Computed values

| Compound | System | Functional | Remark | Result |
|---|---|---|---|---|
| the gas-phase reaction TiBr4 + H2O → TiBr3(OH) + HBr | - | ωB97M-V//PBE0-D3(BJ) | not checked against measurements; the barrier from the reactants' complex may be much higher | one-step barrier height in enthalpy at 298 K with respect to the free reactants 43.3 kJ mol⁻¹; one-step Gibbs free energy barrier at 298 K and 1 bar relative to the separated reactants 80 kJ mol⁻¹; one-step Gibbs free energy barrier at 500 K and 1 bar relative to the separated reactants 107 kJ mol⁻¹; one-step Gibbs free energy barrier at 700 K and 1 bar relative to the separated reactants 133 kJ mol⁻¹ |
| oxidative addition W(CO)₅(g) + H₂O(g) → WH(OH)(CO)₅(g) | - | CCSD(T)//ωB97X-D3(BJ) | the same calculation in ωB97M-V missed its lab check on activation energies; its basis overbinds saddles with such heavy atoms, so the barrier is probably too low | enthalpy barrier at 298 K with respect to the free reactants on the singlet potential energy surface 77.3 kJ mol⁻¹ |
| the gas-phase abstraction Rh(acac)(cod) + H → Rh(cyclo[CH2CH2CHCHCH2CHCHCH])(acac) + H2 | acac: acetylacetonate, cod: 1,5-cyclooctadiene | PBE0-D3(BJ)//ωB97X-D3(BJ) | the same calculation in ωB97M-V missed its lab check on activation energies | enthalpy barrier at 298 K with respect to the free reactants on the doublet potential energy surface 1.1 kJ mol⁻¹ |
| gas-phase reaction Sn(NEt2)4 + H2O → Sn(NEt2)3(OH) + HNEt2 | - | PBE0-D3(BJ) | not checked against measurements; the barrier from the reactants' complex may be much higher | one-step barrier height in enthalpy at 298 K with respect to the free reactants -1.3 kJ mol⁻¹; entropic term ΔS‡ of the one-step barrier at 298 K and 1 bar, measured from separated reactants -162 J/(mol K) |
| the gas-phase abstraction Co(tmeda)Cl2 + CH3 → Co(CH3N(CH3)CH2CHN(CH3)CH3)Cl2 + CH4 | tmeda: tetramethylethylenediamine | PW6B95-D3(BJ)//ωB97X-D3(BJ) | the same calculation in ωB97M-V missed its lab check on activation energies; spin-contaminated | ΔH‡ (298 K, triplet path, vs. separated reactants) 29.6 kJ mol⁻¹ |
| gas-phase ligand exchange Si(CH3)3(N(CH3)2) + SiH3N(CH3)2 → Si(CH3)2(N(CH3)2)2 + SiH3CH3 | - | ωB97M-V//ωB97X-D3(BJ) | not checked against measurements | enthalpy barrier at 298 K with respect to the free reactants on the singlet potential energy surface 198.1 kJ mol⁻¹ |
| the gas-phase reaction GaMe2(OiPr) → GaHMe2 + Me2CO | - | PBE0-D3(BJ) | not checked against measurements; the saddle lies below the separated products | single-step enthalpy barrier at 298 K 111.7 kJ mol⁻¹; STS − S_reactants at 298 K and 1 bar, single step -16 J/(mol K) |
| the gas-phase reaction CH3C(CH2)NC(CH3)NCCH2 → CH3C(CH2)NCCH2 + CH2CNH | - | ωB97M(2)//PBE0-D3(BJ) | the same calculation in ωB97M-V missed its lab check on main-group barriers | single-step activation enthalpy at 298 K 232.3 kJ mol⁻¹ |